Computed values

PBE predicts that a (100) slab of TiNbGe2Si2 (C2) (d_slab = 8.5 Å) has a density of states within about 0.2 eV of the Fermi level of 0.591 states/eV per atom.
SevenNet-0 (machine-learned potential) gives Co4HfZrSi4 (Cmmm) a bulk modulus of 174 GPa.
PBE gives AuCuSnBi (P3m1) (remark: doubtful) a mean Fermi velocity of 7.937 10⁵ m/s.
PBE predicts that the Mn_{Ni}^0 defect in MnNiP (P-62m) (calculated in a cell of 27 atoms) has a mean outward shift of the defect site's first shell of neighbours of -0.016 Å and a largest shift of a host atom of 0.029 Å.
PBEsol predicts that the V_{H}^0 defect in fluorite-type lanthanum dihydride (supercell of 48 atoms, under hydrogen-rich conditions) has a formation energy of 1.46 eV.
PBE gives the In_{Si} defect in Si4GeC3 (P-43m) (1 of 16 replaced) a lattice constant a of 4.734 Å, a mean distance from the doped site to its 4 nearest neighbours of 2.311 Å and a change in volume per atom of 2.204 %.
PBE gives a (11-20) slab of PdZn (R-3m) (d_slab = 7.1 Å) (remark: doubtful: it includes the strain energy of another functional's geometry) a surface energy of 1.15 J/m².
revPBE predicts that the (10-10) surface of hcp Pd (P63/mmc) (9.4 Å film) (remark: doubtful: it includes the strain energy of another functional's geometry) has a surface energy of 1.19 J/m². In the lab, Pd (fcc, Fm-3m) shows a mean surface energy of 2.1 J/m².
optB86b-vdW gives a (100) slab of SrPd2As2 (P4/nmm) (d_slab = 6.7 Å) a work function of 4.20 eV.
PW91 predicts that CsSr2AsCl2 (P-6m2) has a calculated widest gap near the Fermi level of 0.600 eV and a calculated gap between filled and empty levels of 0.600 eV.
PET-OMat-S (machine-learned potential) gives a (0001) slab of β-trisilicon tetranitride (d_slab = 5.9 Å) a surface energy of 2.61 J/m². Experimentally, Si3N4 (phase not stated) has a mean surface energy of 1.8 J/m² (powder, clean, not oxidised).
PBE gives a (110) slab of gallium orthoniobate (GaNbO4) (C2/m) (d_slab = 3.6 Å) an electron affinity of 4.17 eV.